Relaxed structures from a DFT study of interstitial O at the Σ5 (310)[001] symmetric tilt grain boundary in diamond-cubic Si

They can include metastable forms and reference structures, such as a clean host or a free molecule. Learned potentials proposed many of the starting structures, and made any amorphous part.

A periodic cell (OSi144), relaxed in r2SCAN:
145
Lattice="5.4442 8.6081 0 -5.4442 8.6081 0 0 0 31.271" pbc="T T T"
Si -0.735 3.434 0.384
Si -0.738 12.041 0.381
Si -2.545 10.492 0.907
Si 2.903 10.495 0.907
Si -1.744 5.476 0.988
Si -1.743 14.083 0.989
Si -0.323 7.257 1.688
Si -0.318 15.861 1.696
Si 1.059 3.031 1.89
Si 1.058 11.642 1.884
Si 3.816 9.047 2.55
Si -1.637 9.042 2.55
Si 2.329 4.787 2.737
Si 2.331 13.394 2.737
Si 1.008 6.536 3.501
Si 1.01 15.138 3.515
Si -0.272 2.093 3.571
Si -0.284 10.703 3.554
Si -3.027 8.231 4.317
Si 2.415 8.237 4.3
Si -1.676 3.856 4.361
Si -1.678 12.466 4.361
Si -0.339 5.62 5.199
Si -0.344 14.222 5.213
Si -4.366 9.901 5.292
Si 1.063 9.901 5.264
Si -1.695 7.335 6.071
Si 3.746 7.348 6.051
Si -3.024 11.648 6.109
Si 2.396 11.641 6.087
Si 1.034 4.772 6.912
Si 1.028 13.367 6.931
Si -0.311 9.037 6.958
Si 5.13 9.031 6.973
Si -3.068 6.475 7.803
Si 2.385 6.492 7.782
Si -1.658 10.777 7.812
Si 3.751 10.768 7.783
Si -0.379 3.925 8.591
Si -4.409 8.176 8.709
Si 1.037 8.196 8.69
Si -0.309 12.51 8.674
Si -1.716 5.624 9.542
Si -3.049 9.936 9.508
Si 2.432 9.907 9.529
Si -1.697 14.236 9.507
Si 0.983 3.039 10.247
Si -0.42 7.411 10.366
Si 1.089 11.643 10.367
Si -0.324 15.915 10.434
Si 2.181 4.842 11.086
Si -1.714 9.14 11.272
Si 3.798 9.074 11.276
Si 2.444 13.309 11.32
Si -0.228 2.226 12.07
Si 0.891 6.506 12.052
Si -0.196 10.784 12.113
Si 1.038 14.997 12.144
O -2.619 12.952 12.501
Si -3.08 8.136 12.916
Si 2.383 8.086 12.889
Si -1.608 3.86 13.079
Si -1.394 12.359 13.39
Si 1.123 9.817 13.782
Si -4.314 9.911 13.769
Si -0.292 5.64 13.929
Si -0.179 14.269 14.045
Si -1.718 7.388 14.668
Si 3.755 7.404 14.654
Si 2.942 11.013 14.738
Si -2.436 10.91 14.9
Si 4.755 9.471 15.249
Si -0.648 9.371 15.323
Si 0.782 5.152 16.008
Si 0.817 13.787 16.108
Si -2.847 6.721 16.606
Si 2.58 6.707 16.557
Si 1.787 11.712 16.65
Si 1.763 3.103 16.69
Si 0.322 1.331 17.356
Si 0.373 9.926 17.38
Si -1.003 5.554 17.542
Si -1.033 14.168 17.556
Si 1.678 8.143 18.231
Si -3.795 8.169 18.23
Si -2.298 3.812 18.4
Si -2.311 12.422 18.424
Si -0.995 2.059 19.179
Si 0.304 6.496 19.234
Si -0.987 10.669 19.174
Si 0.289 15.118 19.237
Si 1.695 4.742 20.046
Si -2.405 8.984 19.986
Si 3.046 8.974 19.994
Si 1.692 13.351 20.019
Si 0.348 2.984 20.877
Si -1.066 7.305 20.94
Si 0.35 11.597 20.872
Si 4.383 7.307 20.96
Si -3.74 9.878 21.74
Si 1.7 9.875 21.735
Si -2.414 5.569 21.768
Si 3.034 5.572 21.785
Si -1.036 3.839 22.585
Si -5.126 8.188 22.637
Si 0.31 8.185 22.627
Si -1.03 12.448 22.589
Si -3.783 6.44 23.472
Si 1.656 6.444 23.476
Si -2.39 10.749 23.477
Si 3.051 10.747 23.473
Si 0.306 4.699 24.315
Si 0.311 13.307 24.317
Si -1.04 9.041 24.355
Si 4.405 9.044 24.358
Si 1.691 3.009 25.211
Si -2.424 7.316 25.174
Si 3.019 7.319 25.176
Si 1.692 11.614 25.212
Si -1.083 5.575 25.994
Si -1.083 14.185 25.993
Si 0.331 1.293 26.071
Si 0.331 9.898 26.069
Si -3.777 8.143 26.914
Si 1.668 8.143 26.917
Si -2.425 3.908 26.964
Si -2.425 12.518 26.964
Si 0.265 6.382 27.71
Si 0.264 14.992 27.71
Si -1.016 2.214 27.769
Si -1.017 10.821 27.766
Si -2.342 9.079 28.537
Si 3.104 9.079 28.539
Si 1.624 4.728 28.723
Si 1.622 13.336 28.721
Si -1.069 7.326 29.384
Si 4.376 7.326 29.387
Si 0.31 2.944 29.584
Si 0.309 11.551 29.581
Si -3.711 9.773 30.286
Si 1.735 9.775 30.287
Si -2.913 6.181 30.364
Si 2.531 6.182 30.366
Si -4.717 7.731 30.891
Si 0.725 7.734 30.887

A periodic cell (OSi144), relaxed in r2SCAN:
145
Lattice="5.4442 8.6081 0 -5.4442 8.6081 0 0 0 31.271" pbc="T T T"
Si -1.224 4.072 0.694
Si -1.224 12.683 0.695
Si -3.027 11.13 1.216
Si 2.418 11.127 1.215
Si -2.233 6.114 1.293
Si 3.209 6.116 1.293
Si -0.804 7.889 1.999
Si 4.638 7.891 2.001
Si 0.575 3.668 2.198
Si 0.579 12.276 2.194
Si -2.11 9.678 2.858
Si 3.331 9.678 2.865
Si 1.852 5.418 3.048
Si 1.854 14.025 3.049
Si 0.53 7.165 3.816
Si 0.532 15.772 3.813
Si -0.75 2.722 3.878
Si -0.744 11.328 3.871
Si -3.499 8.858 4.616
Si 1.942 8.858 4.625
Si -2.148 4.486 4.673
Si -2.141 13.089 4.662
Si -0.807 6.242 5.519
Si -0.809 14.848 5.513
Si 0.608 1.916 5.592
Si 0.604 10.53 5.595
Si 1.964 3.652 6.405
Si -2.167 7.965 6.372
Si 3.278 7.956 6.375
Si 1.95 12.27 6.418
Si 0.59 5.38 7.214
Si 0.567 14.001 7.23
Si 4.666 9.643 7.273
Si -0.78 9.651 7.278
Si -3.524 7.103 8.109
Si 1.928 7.087 8.118
Si -2.128 11.395 8.124
Si 3.323 11.388 8.113
Si -0.748 4.514 8.931
Si -4.888 8.798 9.021
Si 0.571 8.79 9.004
Si -0.778 13.141 8.96
Si -2.118 6.212 9.789
Si -3.506 10.533 9.829
Si 1.964 10.507 9.819
Si 3.282 6.227 9.865
Si 0.614 12.25 10.628
Si 0.603 3.676 10.662
Si -0.814 7.933 10.712
Si 4.639 7.93 10.752
Si 2.027 13.907 11.516
Si 1.936 5.366 11.627
Si -2.174 9.671 11.562
Si 3.294 9.707 11.594
Si -0.794 11.452 12.311
Si 0.641 15.554 12.343
Si -0.756 2.869 12.38
Si 0.526 7.066 12.444
Si -3.619 8.755 13.209
Si 1.747 8.894 13.191
Si -2.133 13.064 13.344
Si -2.102 4.561 13.355
Si 0.507 10.637 14.049
Si 0.527 1.901 14.073
Si -0.566 14.641 14.142
Si -0.807 6.337 14.252
O 4.109 7.416 14.52
Si -2.24 8.101 14.963
Si -3.071 11.674 15.03
Si 2.353 11.818 15.03
Si 2.975 8.426 15.082
Si -1.251 10.155 15.571
Si 4.152 10.344 15.62
Si 0.204 5.855 16.345
Si 0.262 14.37 16.346
Si 1.241 3.828 16.937
Si -3.423 7.38 16.852
Si 1.957 7.44 16.92
Si 1.243 12.38 17.008
Si -0.196 2.08 17.673
Si -0.214 10.617 17.661
Si 3.86 6.275 17.775
Si -1.588 6.247 17.855
Si -4.347 8.852 18.485
Si 1.065 8.841 18.581
Si -2.836 4.491 18.733
Si 2.6 4.531 18.679
Si -1.521 2.754 19.505
Si -1.545 11.377 19.461
Si -0.262 15.799 19.487
Si -0.282 7.177 19.56
Si 1.147 5.425 20.322
Si -2.958 9.672 20.259
Si 2.498 9.666 20.295
Si 1.136 14.041 20.32
Si -0.181 3.671 21.194
Si 3.839 7.979 21.229
Si -0.197 12.279 21.168
Si -1.635 7.997 21.257
Si 1.167 1.943 22.034
Si 1.16 10.564 22.039
Si 2.494 6.246 22.066
Si -2.97 6.252 22.075
Si -1.574 4.528 22.891
Si -0.227 8.866 22.927
Si 5.222 8.856 22.919
Si -1.571 13.124 22.887
Si -4.328 7.115 23.78
Si 1.123 7.119 23.766
Si -2.921 11.416 23.773
Si 2.519 11.426 23.775
Si -0.22 5.374 24.617
Si 3.874 9.714 24.649
Si -0.225 13.975 24.62
Si -1.567 9.715 24.662
Si 1.165 3.676 25.509
Si -2.95 7.984 25.475
Si 2.493 7.985 25.469
Si 1.165 12.286 25.517
Si -1.605 6.245 26.3
Si 3.835 6.243 26.298
Si -0.191 1.954 26.366
Si -0.188 10.563 26.375
Si -4.296 8.807 27.218
Si 1.151 8.805 27.218
Si 2.5 4.568 27.265
Si 2.504 13.178 27.268
Si -0.248 7.042 28.015
Si -0.249 15.649 28.012
Si -1.529 2.872 28.071
Si -1.531 11.482 28.075
Si -2.85 9.733 28.84
Si 2.596 9.732 28.839
Si 1.112 5.384 29.026
Si 1.113 13.994 29.026
Si -1.573 7.983 29.694
Si 3.872 7.982 29.694
Si -0.191 3.592 29.887
Si -0.191 12.202 29.889
Si -4.208 10.424 30.595
Si 1.237 10.424 30.594
Si -3.412 6.831 30.673
Si 2.032 6.83 30.672
Si -5.217 8.382 31.197
Si 0.229 8.381 31.195

A periodic cell (OSi144), relaxed in r2SCAN:
145
Lattice="5.4442 8.6081 0 -5.4442 8.6081 0 0 0 31.271" pbc="T T T"
Si -0.441 4.206 0.501
Si -0.442 12.815 0.501
Si -2.245 11.262 1.024
Si 3.198 11.262 1.023
Si -1.451 6.249 1.101
Si -1.452 14.857 1.1
Si -0.022 8.024 1.809
Si -0.023 16.632 1.807
Si 1.357 3.801 2.005
Si 1.357 12.41 2.004
Si -1.331 9.811 2.671
Si 4.113 9.81 2.669
Si -2.81 5.551 2.855
Si 2.634 5.552 2.856
Si -4.133 7.298 3.621
Si 1.312 7.297 3.625
Si 0.03 2.855 3.683
Si 0.031 11.465 3.684
Si -2.721 8.99 4.431
Si 2.725 8.991 4.431
Si -1.369 4.617 4.478
Si -1.369 13.227 4.48
Si -0.03 6.372 5.325
Si -0.028 14.985 5.323
Si -4.061 10.659 5.401
Si 1.386 10.661 5.399
Si -1.387 8.09 6.183
Si 4.06 8.094 6.186
Si -2.716 12.399 6.223
Si 2.73 12.401 6.224
Si 1.345 5.519 7.041
Si 1.349 14.133 7.035
Si 0.002 1.176 7.089
Si 0.002 9.778 7.077
Si -1.348 2.92 7.929
Si -2.741 7.228 7.927
Si 2.702 7.223 7.922
Si -1.346 11.52 7.919
Si -0.002 4.665 8.773
Si -4.094 8.93 8.822
Si 1.348 8.927 8.809
Si -0.002 13.267 8.752
Si -2.703 10.661 9.636
Si 2.73 10.651 9.631
Si -1.386 6.362 9.668
Si -1.39 14.949 9.655
Si 1.382 12.401 10.434
Si 1.388 3.789 10.452
Si -0.028 8.082 10.528
Si -0.033 16.654 10.522
Si -2.719 5.451 11.414
Si 2.71 5.481 11.42
Si -1.35 9.843 11.386
Si 4.066 9.79 11.371
Si 0.053 2.912 12.145
Si -4.133 7.145 12.236
Si 1.301 7.177 12.244
Si 0.034 11.632 12.165
Si -2.802 8.894 12.994
Si 2.61 8.933 13.032
Si -1.298 4.56 13.116
Si -1.349 13.275 13.177
Si 1.417 10.778 13.841
Si -4.066 10.639 13.869
Si -0.024 6.292 13.991
Si -0.04 15.05 14.057
Si -1.581 7.906 14.706
Si 3.986 8.23 14.771
Si -2.252 11.843 14.848
Si 3.255 11.849 14.846
Si -0.427 1.657 15.371
O -0.526 8.916 15.464
Si -0.284 10.531 15.46
Si 0.982 5.976 16.128
Si 0.927 14.523 16.161
Si 2.006 3.947 16.741
Si -2.743 7.426 16.664
Si 2.79 7.534 16.656
Si 2.109 12.587 16.764
Si 0.59 2.164 17.449
Si 0.684 10.897 17.544
Si -0.801 6.417 17.64
Si -0.836 14.985 17.667
Si -3.55 8.977 18.286
Si 1.9 9.002 18.309
Si -2.022 4.668 18.529
Si -2.097 13.238 18.517
Si -0.737 2.886 19.273
Si 0.532 7.352 19.317
Si -0.74 11.53 19.306
Si 0.53 15.935 19.319
Si -3.51 5.57 20.128
Si 1.915 5.575 20.129
Si -2.148 9.796 20.055
Si 3.293 9.8 20.076
Si 0.596 3.807 20.979
Si -0.818 8.132 21.045
Si 4.63 8.129 21.047
Si 0.599 12.431 21.004
Si -3.482 10.694 21.82
Si 1.956 10.696 21.832
Si -2.162 6.391 21.872
Si 3.28 6.389 21.868
Si -0.784 4.656 22.69
Si -4.869 9.004 22.726
Si 0.569 9.004 22.728
Si -0.782 13.276 22.706
Si -3.527 7.258 23.577
Si 1.914 7.256 23.572
Si -2.132 11.556 23.571
Si 3.309 11.558 23.576
Si 0.57 5.508 24.416
Si 0.571 14.123 24.429
Si -0.776 1.245 24.457
Si -0.777 9.854 24.46
Si 1.954 3.811 25.312
Si -2.158 8.124 25.278
Si 3.285 8.123 25.274
Si 1.954 12.422 25.317
Si -0.816 6.38 26.1
Si -0.818 14.992 26.107
Si 0.599 2.092 26.175
Si 0.599 10.702 26.176
Si -3.506 8.943 27.023
Si 1.939 8.943 27.021
Si -2.153 4.706 27.07
Si -2.154 13.313 27.068
Si 0.54 7.178 27.817
Si 0.539 15.788 27.822
Si -0.743 3.009 27.878
Si -0.744 11.617 27.878
Si -2.063 9.868 28.647
Si 3.381 9.868 28.646
Si 1.899 5.52 28.829
Si 1.899 14.129 28.831
Si -0.787 8.117 29.499
Si 4.657 8.119 29.502
Si 0.594 3.729 29.694
Si 0.594 12.337 29.694
Si -3.423 10.559 30.401
Si 2.02 10.559 30.4
Si -2.626 6.965 30.479
Si 2.817 6.964 30.478
Si -4.431 8.516 31.003
Si 1.012 8.515 31.003

A periodic cell (OSi144), relaxed in r2SCAN:
145
Lattice="5.4442 8.6081 0 -5.4442 8.6081 0 0 0 31.271" pbc="T T T"
Si -0.741 3.437 0.386
Si -0.742 12.047 0.383
Si -2.544 10.493 0.906
Si 2.901 10.491 0.905
Si -1.751 5.48 0.981
Si -1.751 14.088 0.983
Si -0.32 7.253 1.691
Si -0.319 15.861 1.69
Si 1.063 3.035 1.885
Si 1.063 11.646 1.881
Si -1.622 9.045 2.551
Si 3.823 9.044 2.551
Si 2.342 4.782 2.741
Si 2.343 13.391 2.737
Si 1.025 6.532 3.503
Si 1.024 15.139 3.502
Si -0.256 2.087 3.565
Si -0.257 10.699 3.559
Si -3.006 8.223 4.311
Si 2.44 8.224 4.311
Si -1.65 3.854 4.356
Si -1.654 12.46 4.361
Si -0.308 5.608 5.206
Si -0.31 14.216 5.205
Si -4.34 9.896 5.281
Si 1.105 9.902 5.269
Si -1.664 7.328 6.061
Si 3.782 7.329 6.064
Si -2.993 11.633 6.109
Si 2.454 11.636 6.1
Si 1.074 4.758 6.921
Si -0.275 9.024 6.946
Si 1.074 13.365 6.915
Si 5.171 9.018 6.965
Si -3.013 6.459 7.802
Si 2.435 6.459 7.805
Si -1.618 10.761 7.81
Si 3.827 10.767 7.8
Si -0.271 3.902 8.649
Si -0.264 12.503 8.645
Si -4.361 8.164 8.692
Si 1.082 8.177 8.664
Si -1.655 5.596 9.542
Si -2.979 9.889 9.52
Si 2.469 9.892 9.502
Si -1.641 14.198 9.54
Si 1.121 3.028 10.327
Si 1.126 11.631 10.328
Si -0.298 7.334 10.365
Si -0.281 15.911 10.409
Si 3.829 9.066 11.24
Si 2.467 4.697 11.286
Si -1.63 9.066 11.271
Si 2.466 13.298 11.302
Si -0.216 2.208 12.048
Si 1.069 6.43 12.033
Si -0.22 10.834 12.053
Si 1.058 14.992 12.121
Si -3.044 8.104 12.915
Si 2.389 8.153 12.863
Si -1.571 3.872 13.052
Si -1.589 12.49 13.057
Si -4.331 9.872 13.736
Si 1.124 9.899 13.729
Si -0.221 5.666 13.824
Si -0.301 14.287 13.93
Si 3.735 7.474 14.636
Si -1.679 7.388 14.684
Si -2.439 10.97 14.678
Si 2.938 11.076 14.738
Si -0.665 9.441 15.219
Si 4.741 9.519 15.238
Si 0.959 5.067 15.782
Si 0.695 13.816 16.021
Si 2.547 6.753 16.519
Si 1.878 3.062 16.568
O -0.468 4.93 16.584
Si -3.015 6.809 16.56
Si 1.718 11.779 16.63
Si 0.279 1.441 17.324
Si 0.292 9.99 17.315
Si -1.088 14.218 17.534
Si -1.372 5.628 17.754
Si -3.91 8.245 18.212
Si 1.576 8.184 18.172
Si -2.356 12.461 18.378
Si 2.896 12.432 18.53
Si -1.085 2.131 19.149
Si 0.202 6.555 19.22
Si -1.053 10.705 19.15
Si 0.196 15.172 19.229
Si 2.961 9.017 19.945
Si 1.6 4.77 19.985
Si -2.484 9.025 19.959
Si 1.503 13.39 20.114
Si 0.263 3.024 20.857
Si 4.28 7.35 20.939
Si -1.152 7.352 20.941
Si 0.216 11.607 20.913
Si 2.939 5.595 21.744
Si -3.823 9.913 21.718
Si 1.625 9.907 21.716
Si -2.496 5.606 21.775
Si -1.109 3.874 22.577
Si 0.237 8.218 22.623
Si -1.15 12.472 22.606
Si 0.238 16.825 22.614
Si -3.86 6.477 23.473
Si 1.582 6.467 23.456
Si -2.488 10.767 23.482
Si 2.983 10.772 23.457
Si 0.24 4.723 24.308
Si 4.34 9.071 24.347
Si 0.237 13.332 24.306
Si -1.11 9.072 24.352
Si 1.616 3.029 25.219
Si -2.487 7.342 25.172
Si 2.959 7.337 25.155
Si 1.629 11.639 25.198
Si -1.141 5.6 25.99
Si -1.14 14.209 25.99
Si 0.267 1.308 26.071
Si 0.276 9.92 26.061
Si -3.829 8.165 26.916
Si 1.617 8.162 26.903
Si -2.476 3.924 26.953
Si -2.475 12.534 26.958
Si 0.222 6.397 27.703
Si 0.22 15.006 27.706
Si -1.067 2.231 27.77
Si -1.059 10.841 27.765
Si -2.377 9.092 28.532
Si 3.062 9.087 28.53
Si 1.585 4.745 28.718
Si 1.584 13.352 28.715
Si -1.098 7.343 29.383
Si 4.344 7.343 29.386
Si 0.282 2.952 29.578
Si 0.284 11.56 29.577
Si -3.731 9.786 30.288
Si 1.712 9.784 30.287
Si -2.936 6.189 30.361
Si 2.507 6.189 30.365
Si -4.738 7.743 30.884
Si 0.704 7.742 30.886

A periodic cell (OSi144), relaxed in r2SCAN:
145
Lattice="5.4442 8.6081 0 -5.4442 8.6081 0 0 0 31.271" pbc="T T T"
Si -0.738 3.404 0.368
Si -0.738 12.013 0.37
Si -2.543 10.46 0.894
Si 2.902 10.46 0.893
Si -1.751 5.444 0.967
Si -1.748 14.055 0.97
Si -0.326 7.219 1.672
Si -0.319 15.83 1.676
Si 1.057 2.997 1.872
Si 1.059 11.606 1.874
Si -1.632 9.005 2.538
Si 3.813 9.008 2.538
Si 2.332 4.748 2.721
Si 2.334 13.357 2.724
Si 1.001 6.488 3.487
Si -0.27 10.659 3.55
Si 1.011 15.101 3.493
Si -0.269 2.054 3.553
Si -1.673 3.814 4.35
Si -3.023 8.188 4.3
Si 2.409 8.183 4.285
Si -1.674 12.417 4.343
Si -0.333 5.568 5.197
Si -0.335 14.171 5.188
Si -4.362 9.857 5.272
Si 1.081 9.854 5.267
Si 3.733 7.271 6.029
Si -1.691 7.287 6.054
Si -3.014 11.6 6.098
Si 2.425 11.593 6.095
Si 1.041 4.716 6.916
Si -0.305 8.981 6.95
Si 5.107 8.958 6.916
Si 1.034 13.315 6.909
Si -3.05 6.41 7.788
Si 2.394 6.427 7.793
Si -1.649 10.721 7.803
Si 3.792 10.706 7.791
Si -0.294 3.829 8.641
Si -4.451 8.097 8.637
Si 1.047 8.139 8.68
Si -0.307 12.476 8.657
Si -3.09 9.823 9.43
Si -1.675 5.525 9.509
Si 2.431 9.863 9.512
Si -1.696 14.175 9.539
Si 1.104 2.994 10.344
Si 1.146 11.659 10.317
Si -0.319 7.214 10.355
Si -0.341 15.885 10.4
Si -1.896 8.764 11.127
Si 3.795 9.056 11.249
Si 2.445 4.688 11.317
Si 2.463 13.312 11.311
O -1.124 9.948 11.92
Si -0.253 2.204 12.058
Si 1.03 6.402 12.111
Si 0.935 14.91 12.128
Si -0.046 11.131 12.221
Si -3.207 8.012 12.893
Si 2.341 8.179 12.877
Si -1.589 3.881 13.076
Si -1.621 12.602 13.154
Si -4.354 9.866 13.725
Si 1.192 9.98 13.812
Si -0.29 5.676 13.931
Si -0.354 14.348 14.007
Si -1.725 7.455 14.612
Si 3.693 7.524 14.666
Si -2.517 11.033 14.696
Si 3.007 11.087 14.796
Si -0.693 9.504 15.205
Si 4.768 9.518 15.276
Si 0.746 5.194 16.013
Si 0.745 13.826 16.033
Si -2.882 6.764 16.535
Si 1.767 3.15 16.601
Si 2.539 6.759 16.55
Si 1.747 11.778 16.639
Si 0.346 1.382 17.345
Si 0.313 9.982 17.309
Si -1.056 5.597 17.517
Si -1.06 14.219 17.529
Si -3.803 8.195 18.199
Si 1.619 8.2 18.195
Si -2.338 3.859 18.391
Si -2.332 12.457 18.366
Si -1.016 2.103 19.143
Si -1.014 10.707 19.134
Si 0.263 6.539 19.203
Si 0.27 15.154 19.209
Si 1.663 4.772 19.992
Si -2.42 9.013 19.957
Si 3.016 9.014 19.95
Si 1.662 13.387 20.012
Si 0.324 3.017 20.847
Si 0.324 11.622 20.843
Si -1.09 7.335 20.923
Si 4.352 7.34 20.921
Si 3.009 5.593 21.739
Si -3.765 9.903 21.706
Si 1.679 9.903 21.705
Si -2.436 5.598 21.753
Si -1.056 3.863 22.562
Si -5.152 8.21 22.604
Si 0.296 8.207 22.603
Si -1.057 12.469 22.558
Si 1.638 6.458 23.443
Si -2.412 10.765 23.447
Si 3.032 10.765 23.447
Si -3.81 6.462 23.45
Si 0.292 4.713 24.291
Si -1.059 9.057 24.33
Si 4.385 9.058 24.332
Si 0.289 13.32 24.289
Si 3.004 7.325 25.147
Si 1.673 3.017 25.187
Si -2.441 7.328 25.15
Si 1.672 11.625 25.186
Si 0.316 1.297 26.047
Si -1.1 5.583 25.971
Si 0.316 9.904 26.046
Si -1.101 14.189 25.97
Si -2.438 3.909 26.94
Si -3.792 8.145 26.894
Si 1.653 8.144 26.891
Si -2.438 12.517 26.942
Si -1.031 2.211 27.748
Si 0.253 6.38 27.688
Si -1.03 10.818 27.748
Si 0.253 14.988 27.687
Si -2.351 9.07 28.517
Si 3.093 9.07 28.516
Si 1.611 4.721 28.7
Si 1.609 13.329 28.699
Si -1.078 7.317 29.368
Si 4.366 7.317 29.368
Si 0.304 2.93 29.564
Si 0.303 11.538 29.564
Si -2.92 6.165 30.345
Si 2.526 6.166 30.347
Si -3.716 9.758 30.27
Si 1.728 9.757 30.269
Si -4.725 7.715 30.872
Si 0.719 7.714 30.873

A periodic cell (OSi144), relaxed in r2SCAN:
145
Lattice="5.4442 8.6081 0 -5.4442 8.6081 0 0 0 31.271" pbc="T T T"
Si -0.734 3.414 0.38
Si -0.734 12.022 0.38
Si -2.539 10.469 0.901
Si 2.906 10.469 0.903
Si -1.745 5.455 0.977
Si -1.744 14.064 0.98
Si -0.317 7.229 1.684
Si -0.316 15.839 1.686
Si 1.062 3.005 1.883
Si 1.062 11.613 1.884
Si -1.631 9.012 2.543
Si 3.816 9.014 2.548
Si 2.337 4.756 2.731
Si 2.338 13.365 2.731
Si 1.011 6.498 3.499
Si 1.013 15.107 3.501
Si -0.267 2.059 3.56
Si -0.271 10.663 3.555
Si -3.019 8.191 4.306
Si 2.422 8.19 4.305
Si -1.669 3.82 4.354
Si -1.669 12.425 4.353
Si -0.329 5.575 5.202
Si -0.33 14.179 5.199
Si -4.359 9.858 5.275
Si 1.075 9.855 5.271
Si -1.69 7.29 6.061
Si 3.752 7.284 6.056
Si -3.016 11.599 6.098
Si 2.416 11.595 6.087
Si 1.045 4.717 6.916
Si 5.139 8.972 6.948
Si 1.043 13.324 6.915
Si -0.304 8.978 6.96
Si -3.045 6.419 7.801
Si 2.404 6.42 7.806
Si -1.653 10.722 7.802
Si 3.778 10.707 7.776
Si -0.333 3.84 8.612
Si -0.305 12.468 8.644
Si -4.413 8.113 8.684
Si 1.042 8.119 8.69
Si -1.69 5.536 9.534
Si -3.03 9.841 9.494
Si 2.428 9.849 9.497
Si -1.691 14.154 9.55
Si 1.035 2.962 10.289
Si 1.089 11.592 10.317
Si -0.322 7.24 10.404
Si -0.338 15.883 10.416
Si 2.358 4.625 11.246
Si -1.673 8.991 11.22
Si 3.768 9.039 11.254
Si 2.423 13.264 11.297
Si -0.268 10.726 11.991
Si -0.278 2.187 12.053
Si 1.031 6.359 12.13
Si 1.046 14.986 12.101
Si -3.09 8.107 12.885
Si 2.353 8.12 12.903
Si -1.841 12.171 12.956
Si -1.618 3.871 13.053
Si 1.056 9.88 13.728
Si -4.463 9.788 13.751
Si -0.308 5.646 13.942
O -1.168 13.325 13.877
Si -0.136 14.565 14.098
Si -1.724 7.424 14.652
Si 3.719 7.582 14.714
Si -2.633 10.866 14.726
Si 2.863 11.096 14.707
Si -0.723 9.463 15.252
Si 4.657 9.6 15.307
Si 0.752 5.205 16.018
Si 0.834 13.922 16.125
Si 1.761 3.166 16.609
Si -2.827 6.81 16.625
Si 2.547 6.766 16.556
Si 1.732 11.805 16.62
Si 0.315 10.002 17.325
Si 0.316 1.426 17.355
Si -1.046 14.246 17.544
Si -1.017 5.607 17.556
Si -3.815 8.247 18.227
Si 1.633 8.217 18.2
Si -2.331 3.866 18.378
Si -2.316 12.472 18.364
Si -1.017 2.126 19.171
Si 0.291 6.558 19.231
Si -1.007 10.727 19.151
Si 0.272 15.184 19.228
Si 1.686 4.787 20.004
Si -2.422 9.047 19.98
Si 3.021 9.03 19.966
Si 1.67 13.408 20.004
Si 0.334 3.042 20.864
Si -1.087 7.358 20.931
Si 4.358 7.362 20.944
Si 0.334 11.647 20.852
Si -3.76 9.929 21.731
Si 1.683 9.923 21.716
Si -2.43 5.614 21.753
Si 3.022 5.609 21.756
Si -1.05 3.885 22.575
Si -5.145 8.232 22.623
Si 0.298 8.228 22.614
Si -1.045 12.487 22.572
Si -3.802 6.478 23.456
Si 1.642 6.476 23.453
Si -2.403 10.787 23.466
Si 3.039 10.784 23.457
Si 0.296 4.733 24.304
Si -1.053 9.074 24.344
Si 4.389 9.078 24.347
Si 0.299 13.338 24.302
Si 1.678 3.037 25.202
Si -2.435 7.343 25.159
Si 3.008 7.343 25.157
Si 1.68 11.642 25.198
Si -1.095 5.6 25.984
Si -1.096 14.207 25.981
Si 0.322 1.315 26.061
Si 0.323 9.921 26.058
Si -3.787 8.16 26.902
Si 1.658 8.159 26.902
Si -2.432 3.925 26.953
Si -2.432 12.534 26.955
Si 0.258 6.396 27.7
Si 0.258 15.004 27.698
Si -1.026 2.227 27.761
Si -1.025 10.834 27.759
Si -2.345 9.084 28.526
Si 3.099 9.084 28.527
Si 1.615 4.736 28.712
Si 1.614 13.344 28.71
Si -1.073 7.332 29.379
Si 4.371 7.331 29.379
Si 0.308 2.944 29.575
Si 0.309 11.552 29.575
Si -3.713 9.771 30.277
Si 1.732 9.771 30.279
Si -2.914 6.179 30.356
Si 2.531 6.179 30.359
Si -4.72 7.727 30.883
Si 0.725 7.728 30.884
